Simulation summary

Calculations on the surface reaction CF2O_ads → CFO_ads + F_ads on single-crystal Rh(100) with harmonic transition-state theory on optB88-vdW//rev-vdW-DF2 (remark: the same calculation in rev-vdW-DF2 missed its lab check on barriers) yield a log10(k_1/s⁻¹), forward step, T = 200 °C of 12.1, a log10(k_1/s⁻¹), forward step, T = 300 °C of 12.3, a log10(k_1/s⁻¹), forward step, T = 400 °C of 12.4, a common logarithm of the rate constant of the back reaction in s⁻¹ per site, at 300 °C and unit coverages of 3.6 and a reactive sticking coefficient at 300 °C (log10) of 0.0. With harmonic transition-state theory on RPBE//rev-vdW-DF2, we obtain for the surface reaction OCFO_ads → CO2_ads + F_ads on single-crystal Ir(100) (remark: the saddle is mainly another motion than the bond's breaking) a log10(k_1/s⁻¹), forward step, T = 200 °C of 4.3, a log10(k_1/s⁻¹), forward step, T = 300 °C of 5.9, a log10(k_1/s⁻¹), forward step, T = 400 °C of 7.0 and a common logarithm of the rate constant of the back reaction in s⁻¹ per site, at 300 °C and unit coverages of 10.2. Calculations on the reaction Ru(MeCp)2* → Ru(cyclo[C(CH2)CHCHCHCH])(MeCp)* + H* on Ru(0001) precovered with 1.3 (MeCp) per nm² (lateral cell area: 1.59 nm²) with harmonic transition-state theory on r2SCAN+rVV10//rev-vdW-DF2 (remark: the same calculation in rev-vdW-DF2 missed its lab check on clean surfaces' barriers; may be too fast, as any rise to the separated fragments isn't counted) yield a log10(k_1/s⁻¹), forward step, T = 200 °C of 7.8, a log10(k_1/s⁻¹), forward step, T = 300 °C of 8.8 and a log10(k_1/s⁻¹), forward step, T = 400 °C of 9.5. With harmonic transition-state theory on RPBE//rev-vdW-DF2, we obtain for the surface reaction CH2CH(CH2)NC(CH2)NC(CH2)CH2(a) → CH2C(CH2)NC(CH2)N(a) + CH2CHCH2(a) on NiSi(010) terminated by both Ni and Si atoms (cell with b < a < c) (remark: may include a sideways shift of the top layer, which this method favours) a log10(k_1/s⁻¹), forward step, T = 200 °C of 6.1, a log10(k_1/s⁻¹), forward step, T = 300 °C of 7.4 and a log10(k_1/s⁻¹), forward step, T = 400 °C of 8.4.